First-principles data

orthorhombic Fe2PdPtNi4 [#25] by optB88-vdW => density of states within about 0.2 eV of the Fermi level 0.788 states/eV per atom, spin polarisation near the Fermi level -61.22 %, largest spin moment on one atom 3.014 μB
rhombohedral Zn5Ge [#155], (0001) in-plane biaxial strain of +0.75% by DFT (PBE) (remark: doubtful) => density of states within about 0.2 eV of the Fermi level 0.234 states/eV per atom, energy relative to the unstrained cell 0.804 meV/atom
HfZrN2 [P-6m2] by DFT (PBEsol) => density of states within about 0.2 eV of the Fermi level 0.258 states/eV per atom, shear modulus (Hill average) 165.0 GPa, Young's modulus (Hill average) 412.6 GPa, elastic constant C11 529.5 GPa, elastic constant C12 153.3 GPa, elastic constant C13 136.7 GPa
tetragonal ReAuZn2 [#123] by LDA (VWN) => density of states within about 0.2 eV of the Fermi level 0.575 states/eV per atom, mean Fermi velocity 4.475 10⁵ m/s
rhombohedral PbSiSb2 [#160] by vdW-DF-C09 => density of states within about 0.2 eV of the Fermi level 0.307 states/eV per atom, mean Fermi velocity 5.212 10⁵ m/s
rhombohedral ZrTi3MoN5 [#160], ε_biax = -2.4% in the (0001) plane, all other strains zero by RPBE => density of states within about 0.2 eV of the Fermi level 0.342 states/eV per atom
CoNiIn [P3m1] by DFT-LDA => density of states within about 0.2 eV of the Fermi level 1.143 states/eV per atom, spin polarisation near the Fermi level -46.64 %, largest spin moment on one atom 0.971 μB
orthorhombic Pb4CGe3 [#38] by DFT (PBEsol) => density of states within about 0.2 eV of the Fermi level 0.269 states/eV per atom